Cu(111) (bare) versus SiOCH, represented by methylated amorphous SiO2 with 2.8 Si–CH3 and 1.4 OH per nm², initial uptake of RuO4 after the inhibitor pyrrole (100 Pa; a layer with a one-molecule gap in each cell wherever it stays), P_prec = 10 Pa / transition-state theory on r2SCAN+rVV10 (no better than guessing on published processes) (remark: this method missed its lab check on sticking probabilities; first steps on ideal surfaces, not a film's selectivity; one patch of a glass that a learned potential made; the slab may have a lower form; this approach missed its lab check on selectivity; uptake on Cu(111) is rough; uptake on SiOCH may be too low) / log10 uptake rate on Cu(111) minus log10 uptake rate on SiOCH at 150 °C 13.2 / log10 uptake rate on Cu(111) minus log10 uptake rate on SiOCH at 250 °C 11.5 / log10 uptake rate on Cu(111) minus log10 uptake rate on SiOCH at 350 °C 10.2